DFT results

Calculations on a 2D slab of Pt1 Ta1 Te5 (space group #63) (1-layer slab) with r²SCAN+D3(BJ) yield an average nearest-neighbor distance of 2.725 Å, a vertical height h between the lowest and highest atoms of 4.444 Å, a unit-cell edge length a of 3.762 Å and a cell parameter along the b axis of 15.46 Å. Calculations on the (001) surface of MnGaSn (space group I4/mmm) (6.1 Å film) with DFT-PBEsol yield an average nearest-neighbor distance of 2.690 Å, a distance between the top and bottom atomic planes of the slab of 4.207 Å and a shortest interatomic distance of 2.571 Å. Calculations on the Fe1 Pd1 Te2 (11-20) surface (space group #164) (slab thickness = 8.0 Å) with DFT-r2SCAN yield an average nearest-neighbor distance of 2.657 Å, a distance between the top and bottom atomic planes of the slab of 7.995 Å and a shortest interatomic distance of 2.639 Å. With DFT-r2SCAN, we obtain for the Cu2 Pd1 Sc8 (110) surface (space group #12) (slab thickness = 4.5 Å) an average nearest-neighbor distance of 2.598 Å, a distance between the top and bottom atomic planes of the slab of 3.435 Å and a shortest interatomic distance of 2.494 Å. With DFT-r2SCAN, we obtain for the Cr1 La2 O6 Zn1 (11-20) surface (space group #148) (slab thickness = 11.1 Å) an average nearest-neighbor distance of 1.977 Å, a distance between the top and bottom atomic planes of the slab of 10.40 Å and a shortest interatomic distance of 1.640 Å. Calculations on the In2 Mg7 (0001) surface (space group #162) (slab thickness = 7.8 Å) with DFT-r2SCAN yield an average nearest-neighbor distance of 3.182 Å, a distance between the top and bottom atomic planes of the slab of 5.216 Å and a shortest interatomic distance of 3.178 Å. Calculations on the Al3 Co1 Cu1 (11-20) surface (space group #160) (slab thickness = 6.8 Å) with DFT-PBEsol yield an average nearest-neighbor distance of 2.464 Å, a distance between the top and bottom atomic planes of the slab of 5.768 Å and a shortest interatomic distance of 2.265 Å. With DFT-HSE06, we obtain for the Cu1 F1 S1 Sr1 (100) surface (space group #129) (slab thickness = 9.7 Å) an average nearest-neighbor distance of 2.348 Å, a distance between the top and bottom atomic planes of the slab of 8.504 Å and a shortest interatomic distance of 2.234 Å. With DFT-PBEsol, we obtain for a thin film exposing the (100) face of Ag2 La1 Zn2 (about 8 Å thick, orientation given in the ordered crystal's axes, with gold in place of the outermost silver) an average nearest-neighbor distance of 2.665 Å, a vertical height h between the lowest and highest atoms of 6.644 Å and a distance from a substituent to the closest unsubstituted atom of the slab of 2.574 Å. With DFT-HSE06, we obtain for the Ca1 Cl3 Rb1 (11-20) surface (space group #161) (slab thickness = 3.8 Å) an average nearest-neighbor distance of 2.752 Å, a distance between the top and bottom atomic planes of the slab of 2.401 Å and a shortest interatomic distance of 2.589 Å. Calculations on the F3 In2 (010) surface (space group #12) (slab thickness = 8.6 Å) with DFT-r2SCAN yield an average nearest-neighbor distance of 2.176 Å, a distance between the top and bottom atomic planes of the slab of 7.158 Å and a shortest interatomic distance of 2.086 Å. With DFT-HSE06, we obtain for the Ag2 Ba1 Se2 Si1 Te2 (110) surface (space group #42) (slab thickness = 14.5 Å) an average nearest-neighbor distance of 2.587 Å, a distance between the top and bottom atomic planes of the slab of 14.53 Å and a shortest interatomic distance of 2.265 Å. With DFT-r2SCAN, we obtain for the Au1 Ni1 Sb1 (110) surface (space group #216) (slab thickness = 10.6 Å) an average nearest-neighbor distance of 2.570 Å, a distance between the top and bottom atomic planes of the slab of 8.534 Å and a shortest interatomic distance of 2.530 Å. Calculations on the Cs1 Ge1 S5 Ta1 (010) surface (space group #2) (slab thickness = 13.2 Å) with DFT-HSE06 yield an average nearest-neighbor distance of 2.386 Å, a distance between the top and bottom atomic planes of the slab of 15.46 Å and a shortest interatomic distance of 2.107 Å. With DFT-r2SCAN, we obtain for the Pd3 Ti2 (110) surface (space group #63) (slab thickness = 8.9 Å) an average nearest-neighbor distance of 2.543 Å, a distance between the top and bottom atomic planes of the slab of 7.941 Å and a shortest interatomic distance of 2.482 Å. With DFT-PBEsol, we obtain for a thin film exposing the (001) face of Ge1 Hg1 Rb2 Se4 (about 14 Å thick, orientation given in the ordered crystal's axes, with tellurium in place of the outermost selenium) (remark: doubtful: the cells may differ in a second way, such as a distortion that only some of them made, so their differences needn't come from the stated change) an average nearest-neighbor distance of 2.739 Å, a vertical height h between the lowest and highest atoms of 13.95 Å and a distance from a substituent to the closest unsubstituted atom of the slab of 2.638 Å.